Calculated properties

r2SCAN molecular dynamics predicts that a recoiling Ga atom in GaP [F-43m] (bonded to 4 P, 144-atom cell at 0 K, kicked about 3° off [111], 3° from pointing at a bonded neighbour, on a line that passes 0.1 Å from the P atom 2.4 Å ahead) (remark: not checked against measurements; from the kinematics of one head-on collision with a free atom) has an E_min of Xe ions to transfer Ed (any surviving defect) of 15.1 eV and a minimum electron kinetic energy to reach the recoil threshold for any residual lattice damage of 329 keV.
r2SCAN molecular dynamics gives a knocked-on nitrogen atom in GaN [P63mc, hexagonal] (WZ, PKA coordinated by 4 Ga, 192 atoms, 0 K, [-0.37 1 -0.63 0.32] recoil, 20° to a PKA→bonded neighbor vector, impact parameter b = 0.7 Å for Ga 1.8 Å downrange) (remark: not checked against measurements; may depend on the k-points and the cell's size; from the kinematics of one head-on collision with a free atom) an E_min of Xe ions to transfer Ed (any surviving defect) of 81.5 eV and a minimum electron kinetic energy to reach the recoil threshold for any residual lattice damage of 157 keV.